InMoS2 [#194] | r²SCAN+rVV10 | real part of the dielectric function at 633 nm: 4.3 | imaginary part of the dielectric function at 633 nm: 7.5
Sc2AuIn [Fm-3m] | DFT (r2SCAN) | real part of the dielectric function at 633 nm: 4.3 | imaginary part of the dielectric function at 633 nm: 12
Ir3MgTa2 [#123] | DFT (r2SCAN) | real part of the dielectric function at 633 nm: 5.0 | imaginary part of the dielectric function at 633 nm: 21
Ca2In3Pd [#194] | DFT (r2SCAN) | real part of the dielectric function at 633 nm: -7.9 | imaginary part of the dielectric function at 633 nm: 13
Al4Ca3Zn2 [#12] | DFT (r2SCAN) | real part of the dielectric function at 633 nm: -9.0 | imaginary part of the dielectric function at 633 nm: 22
HfNb2Ga2 [P4/mbm] | DFT (r2SCAN) | real part of the dielectric function at 633 nm: 4.6 | imaginary part of the dielectric function at 633 nm: 17
Hf4PSe5 [#12] | DFT (r2SCAN) | real part of the dielectric function at 633 nm: 9.8 | imaginary part of the dielectric function at 633 nm: 17
AlAu6Mg5 [#71] | DFT (r2SCAN) | real part of the dielectric function at 633 nm: -32 | imaginary part of the dielectric function at 633 nm: 18
CuIr3 [#12] | DFT (r2SCAN) | real part of the dielectric function at 633 nm: -25 | imaginary part of the dielectric function at 633 nm: 38
CuLaP2 [#129] | DFT (r2SCAN) | real part of the dielectric function at 633 nm: 5.4 | imaginary part of the dielectric function at 633 nm: 9.3
Pt2SrZn [#166] | DFT (r2SCAN) | real part of the dielectric function at 633 nm: -1.1 | imaginary part of the dielectric function at 633 nm: 17
Au4Ca3Mg4 [#71] | DFT (r2SCAN) | real part of the dielectric function at 633 nm: -15 | imaginary part of the dielectric function at 633 nm: 10
AgPdZn3 [#11] | DFT (r2SCAN) | real part of the dielectric function at 633 nm: -17 | imaginary part of the dielectric function at 633 nm: 12
Cu2LaSb2 [#63] | DFT (r2SCAN) | real part of the dielectric function at 633 nm: 3.9 | imaginary part of the dielectric function at 633 nm: 16
Er2Mg [#139] | DFT (r2SCAN) | real part of the dielectric function at 633 nm: 1.5 | imaginary part of the dielectric function at 633 nm: 19
Ga2MgRh2Sc [#164] | DFT (r2SCAN) | real part of the dielectric function at 633 nm: -3.7 | imaginary part of the dielectric function at 633 nm: 20
Cl6KRe [#216] | r²SCAN+rVV10 | real part of the dielectric function at 633 nm: 4.6 | imaginary part of the dielectric function at 633 nm: 0.58
Ca6PtRh [#38] | r²SCAN+rVV10 | real part of the dielectric function at 633 nm: -6.6 | imaginary part of the dielectric function at 633 nm: 9.8
MgNi4Sn3Sr2 [#115] | DFT (r2SCAN) | real part of the dielectric function at 633 nm: -4.9 | imaginary part of the dielectric function at 633 nm: 11
Ga2Ni3Y [#191] | DFT (r2SCAN) | real part of the dielectric function at 633 nm: -9.4 | imaginary part of the dielectric function at 633 nm: 21
B2CHoRh2 [#139] | DFT (r2SCAN) | real part of the dielectric function at 633 nm: 2.6 | imaginary part of the dielectric function at 633 nm: 18
CoPdSe4 [#10] | r²SCAN+rVV10 | real part of the dielectric function at 633 nm: 1.2 | imaginary part of the dielectric function at 633 nm: 24
Rh4Sb [#87] | DFT (r2SCAN) | real part of the dielectric function at 633 nm: -20 | imaginary part of the dielectric function at 633 nm: 36
Ge7La3 [#65] | DFT (r2SCAN) | real part of the dielectric function at 633 nm: -5.8 | imaginary part of the dielectric function at 633 nm: 18